Simulation summary

GGA-PBEsol run on trigonal Ta2WMoN4 (space group #156) finished: min. optical phonon freq. at Γ (imag. as negative) = 97.31 cm⁻¹
MACE-MPA-0 (machine-learned potential) run on monoclinic Ga5P2As3 (space group #8), at p = 6 GPa finished: min. optical phonon freq. at Γ (imag. as negative) = 70.99 cm⁻¹
GGA-PBEsol run on trigonal In2Al2P3As (space group #156), using the Ga2Al2P3As cell parameters finished: min. optical phonon freq. at Γ (imag. as negative) = 28.27 cm⁻¹, average ε∞ = 9.535, long-wavelength index of refraction (isotropic average) = 3.088
PET-OMat-S (machine-learned potential) run on trigonal MgLaNi2P2 (space group #164) finished: min. optical phonon freq. at Γ (imag. as negative) = 117.7 cm⁻¹
GGA-PBEsol run on cubic Hf4N (space group #221) finished: min. optical phonon freq. at Γ (imag. as negative) = 119.8 cm⁻¹
PET-MAD-S 1.6 (machine-learned potential) run on hexagonal Zr2AgAuZn2 (space group #187) finished: min. optical phonon freq. at Γ (imag. as negative) = 67.86 cm⁻¹
PET-MAD-S 1.6 (machine-learned potential) run on orthorhombic Sc3As2S (space group #71), at p = 15 GPa finished: min. optical phonon freq. at Γ (imag. as negative) = 97.07 cm⁻¹
GGA-PBEsol run on cubic Ba2AuBi (space group #225) finished: min. optical phonon freq. at Γ (imag. as negative) = 32.52 cm⁻¹
GGA-PBEsol run on rhombohedral Rb3YBr6 (space group #148) finished: min. optical phonon freq. at Γ (imag. as negative) = 35.92 cm⁻¹, average ε∞ = 2.772, long-wavelength index of refraction (isotropic average) = 1.665, ne − no = 0.019
GGA-PBEsol run on monoclinic Rb2HfBr4I2 (space group #12), using the Rb2TiBr4I2 cell parameters finished: min. optical phonon freq. at Γ (imag. as negative) = 17.73 cm⁻¹
r2SCAN meta-GGA run on SrNiSeO6 (space group P312), at 6 GPa finished: min. optical phonon freq. at Γ (imag. as negative) = 142.2 cm⁻¹, average ε∞ = 4.997, long-wavelength index of refraction (isotropic average) = 2.235
GAM run on tetragonal Tl2SnTe (space group #122) finished: min. optical phonon freq. at Γ (imag. as negative) = 16.51 cm⁻¹